First-principles data

Task: estimate the DFT (r2SCAN) result for S diffusion along the coincidence interface of Cu(001) with TiN(001) (13:9 heterointerface supercell, azimuthal angle 33.7°, misfit strain of 1.5% and 1.5% accommodated in TiN) (remark: this method missed its lab check; an idealized interface).
Answer: migration energy of the S–vacancy pair on Cu sites along [110] 0.91 eV, migration energy of the S–vacancy pair on Cu sites along [-110] 0.91 eV, Em of the S interstitial/interstitialcy along [110] 1.37 eV and Em of the S interstitial/interstitialcy along [-110] 1.37 eV

Q: What does RPBE give for S diffusion along the coincidence interface of Cu(111) with Si-terminated 3C-SiC(111) (13:9 heterointerface supercell, azimuthal angle 13.9°, misfit strain of -1.4% and -1.4% accommodated in SiC) (remark: the same calculation in r2SCAN missed its lab check; an idealized interface)?
A: The migration energy of the S–vacancy pair on Cu sites along [-101] is 1.18 eV and the migration energy of the S–vacancy pair on Cu sites along [1-21] is 1.18 eV.